First-principles data

Compound  Symmetry  Functional  Mean density of states in a window of roughly ±0.4 eV centred on E_F [states/eV per atom]
A15 V3Sn  Pm-3n  TM  1.337